Relaxed structures from a DFT study of these cases:
- solid Ta(C5Me5)2H3; molecular crystal
- gaseous Ta(C5Me5)2H3

They can include metastable forms, forms that only their symmetry keeps from distorting, and reference structures, such as a clean host or a free molecule. Many lattices were held, and may come from another functional.

The crystal (TaC20H33), relaxed in rev-vdW-DF2 with the lattice free:
{"group": "P2_1/c", "cell": {"a": 12.921, "b": 18.868, "c": 16.675, "beta": 116.58}, "sites": [["C", "4e", 0, 0.1808, 0.929], ["C", "4e", 0.0243, 0.099, 0.6222], ["C", "4e", 0.0264, 0.2404, 0.8883], ["C", "4e", 0.0354, 0.172, 0.027], ["C", "4e", 0.0385, 0.7331, 0.7075], ["C", "4e", 0.0396, 0.0196, 0.2667], ["C", "4e", 0.0511, 0.7122, 0.2763], ["C", "4e", 0.0668, 0.0259, 0.7683], ["C", "4e", 0.0774, 0.6355, 0.641], ["C", "4e", 0.0959, 0.077, 0.7176], ["C", "4e", 0.0991, 0.197, 0.436], ["C", "4e", 0.1032, 0.6687, 0.7255], ["C", "4e", 0.1333, 0.5704, 0.6265], ["C", "4e", 0.1643, 0.5814, 0.1274], ["C", "4e", 0.1654, 0.0171, 0.8533], ["C", "4e", 0.1757, 0.5358, 0.4235], ["C", "4e", 0.1957, 0.6474, 0.8157], ["C", "4e", 0.2138, 0.0974, 0.7701], ["C", "4e", 0.2553, 0.0222, 0.517], ["C", "4e", 0.2563, 0.0622, 0.8545], ["C", "4e", 0.272, 0.1548, 0.2764], ["C", "4e", 0.285, 0.141, 0.7385], ["C", "4e", 0.286, 0.5577, 0.1546], ["C", "4e", 0.327, 0.5122, 0.1057], ["C", "4e", 0.3521, 0.7171, 0.5114], ["C", "4e", 0.36, 0.7206, 0.7026], ["C", "4e", 0.3669, 0.6068, 0.3157], ["C", "4e", 0.3787, 0.0654, 0.9263], ["C", "4e", 0.3798, 0.5701, 0.2409], ["C", "4e", 0.3902, 0.1871, 0.3127], ["C", "4e", 0.3977, 0.2102, 0.1613], ["C", "4e", 0.4068, 0.0229, 0.1732], ["C", "4e", 0.423, 0.2037, 0.4777], ["C", "4e", 0.4412, 0.7446, 0.091], ["C", "4e", 0.4455, 0.7434, 0.1785], ["C", "4e", 0.4459, 0.0042, 0.6628], ["C", "4e", 0.4483, 0.2098, 0.2616], ["C", "4e", 0.4582, 0.2097, 0.4039], ["C", "4e", 0.4792, 0.5322, 0.2459], ["C", "4e", 0.4831, 0.5575, 0.8572], ["H", "4e", 0.0277, 0.1802, 0.2444], ["H", "4e", 0.0277, 0.0657, 0.3026], ["H", "4e", 0.0304, 0.6959, 0.4558], ["H", "4e", 0.0362, 0.1556, 0.6121], ["H", "4e", 0.0442, 0.1157, 0.0466], ["H", "4e", 0.0458, 0.1546, 0.4445], ["H", "4e", 0.0496, 0.0686, 0.577], ["H", "4e", 0.0572, 0.0405, 0.2124], ["H", "4e", 0.0685, 0.5902, 0.8999], ["H", "4e", 0.0701, 0.7367, 0.3413], ["H", "4e", 0.0703, 0.5358, 0.5741], ["H", "4e", 0.0939, 0.5413, 0.4284], ["H", "4e", 0.1132, 0.5814, 0.0542], ["H", "4e", 0.1172, 0.5084, 0.8147], ["H", "4e", 0.1186, 0.1981, 0.0683], ["H", "4e", 0.1219, 0.5458, 0.1564], ["H", "4e", 0.1234, 0.6757, 0.2873], ["H", "4e", 0.1434, 0.1748, 0.3986], ["H", "4e", 0.1561, 0.2075, 0.8068], ["H", "4e", 0.1614, 0.1069, 0.9579], ["H", "4e", 0.1616, 0.6355, 0.1512], ["H", "4e", 0.1665, 0.2116, 0.503], ["H", "4e", 0.1757, 0.662, 0.8711], ["H", "4e", 0.1763, 0.539, 0.6882], ["H", "4e", 0.1776, 0.5091, 0.9765], ["H", "4e", 0.1985, 0.5889, 0.4083], ["H", "4e", 0.1997, 0.5849, 0.6047], ["H", "4e", 0.2061, 0.1969, 0.2609], ["H", "4e", 0.2147, 0.5904, 0.8211], ["H", "4e", 0.2264, 0.0754, 0.5266], ["H", "4e", 0.2275, 0.1804, 0.9256], ["H", "4e", 0.2315, 0.1796, 0.6871], ["H", "4e", 0.2426, 0.5199, 0.49], ["H", "4e", 0.2505, 0.1245, 0.2145], ["H", "4e", 0.265, 0.1186, 0.3256], ["H", "4e", 0.2673, 0.7171, 0.5122], ["H", "4e", 0.2699, 0.7345, 0.656], ["H", "4e", 0.2777, 0.6743, 0.8289], ["H", "4e", 0.2915, 0.6538, 0.0612], ["H", "4e", 0.3046, 0.0286, 0.478], ["H", "4e", 0.3105, 0.5749, 0.3355], ["H", "4e", 0.3261, 0.6594, 0.296], ["H", "4e", 0.3272, 0.1059, 0.7086], ["H", "4e", 0.3311, 0.1692, 0.1296], ["H", "4e", 0.3341, 0.0238, 0.1906], ["H", "4e", 0.3407, 0.7414, 0.448], ["H", "4e", 0.353, 0.1705, 0.7937], ["H", "4e", 0.3555, 0.2381, 0.6356], ["H", "4e", 0.3662, 0.2486, 0.4746], ["H", "4e", 0.3678, 0.6623, 0.7011], ["H", "4e", 0.3743, 0.7348, 0.7707], ["H", "4e", 0.3749, 0.1544, 0.4722], ["H", "4e", 0.3771, 0.6059, 0.0141], ["H", "4e", 0.3784, 0.6613, 0.5112], ["H", "4e", 0.3846, 0.0507, 0.992], ["H", "4e", 0.3899, 0.5486, 0.8156], ["H", "4e", 0.3908, 0.0642, 0.1226], ["H", "4e", 0.4038, 0.5289, 0.6411], ["H", "4e", 0.4148, 0.1191, 0.9321], ["H", "4e", 0.4344, 0.0285, 0.9113], ["H", "4e", 0.4501, 0.6135, 0.3756], ["H", "4e", 0.4631, 0.2037, 0.1369], ["H", "4e", 0.478, 0.0761, 0.4055], ["H", "4e", 0.4967, 0.1117, 0.6572], ["H", "4e", 0.499, 0.2036, 0.5439], ["H", "4e", 0.4991, 0.5561, 0.9278], ["Ta", "4e", 0.1011, 0.1376, 0.8462], ["Ta", "4e", 0.4318, 0.6215, 0.1311]]}

A free molecule (20 C, 33 H and 1 Ta atoms), relaxed in rev-vdW-DF2:
54
pbc="F F F"
H 2.325 -0.84 3.378
H 2.835 0.155 2.002
H 2.479 -1.571 1.769
H 0.961 2.589 3.06
H 0.401 3.097 1.456
H 1.933 2.212 1.628
H -1.024 -3.311 1.967
H 0.735 -3.13 2.112
H -0.305 -2.861 3.534
H -1.879 2.855 1.276
H -2.451 2.309 2.87
H -3.203 1.68 1.381
H -3.67 -0.567 1.42
H -3.323 -1.051 3.1
H -2.986 -2.166 1.75
H -1.335 1.656 -4.03
H -1.869 2.297 -2.455
H -2.485 0.735 -3.027
H 1.525 3.045 -0.685
H -0.197 3.246 -1.08
H 1.024 3.298 -2.367
H -0.817 -2.727 -2.776
H -0.551 -1.793 -4.271
H -1.979 -1.479 -3.251
H 3.684 0.821 -1.656
H 3.42 -0.292 -0.301
H 3.034 1.435 -0.127
H 2.588 -2.209 -2.828
H 1.299 -3.078 -1.957
H 2.618 -2.313 -1.053
H -0.127 -2.012 -0.122
H -1.755 -1.289 -0.53
H -1.886 0.534 -0.487
C 2.162 -0.66 2.301
C 0.901 2.284 2
C -0.23 -2.718 2.441
C -2.249 1.981 1.834
C -2.96 -1.112 2.058
C -1.595 1.378 -2.992
C 0.749 2.797 -1.421
C -0.91 -1.729 -3.227
C 3.003 0.582 -0.82
C 1.954 -2.197 -1.923
C 0.725 -0.327 2.035
C 0.159 0.987 1.881
C -0.353 -1.265 2.099
C -1.261 0.855 1.822
C -1.579 -0.544 1.942
C -0.441 0.682 -2.339
C 0.624 1.317 -1.627
C -0.128 -0.709 -2.458
C 1.623 0.321 -1.343
C 1.159 -0.93 -1.853
Ta -0.371 -0.272 -0.112
